compound & system & functional & remark & result \\
\hline
beta-Si$_{3}$N$_{4}$ (0001) (clean surface) & surface N atom (bonded to H and 2 Si; 0.3 Å below the adsorbate-free surface's top heavy atom) beside reacted MeOH (split into CH3O (on Si) and H (on N)), adsorption density 0.67 nm⁻² & r2SCAN+rVV10 & the surface is metastable, as it has a lower form; other products may be lower & r(N-H) 1.01 Å; r(N-Si) 1.71 Å \\
Ru(0001) with one hcp-bound O atom per four top-layer Ru atoms (2×2 periodicity) & N atom (bonded to H, C and N; donating an H bond to O) of intact adsorbed 1,2,4-triazole, adsorption density 0.99 nm⁻² & r2SCAN+rVV10 & - & r(N-H) 1.03 Å; r(N-C) 1.33 Å; N–N bond length 1.35 Å; r(H···O) as hydrogen-bond donor 1.75 Å; height along the surface normal, measured from the adsorbate-free slab's topmost heavy atom 1.8 Å \\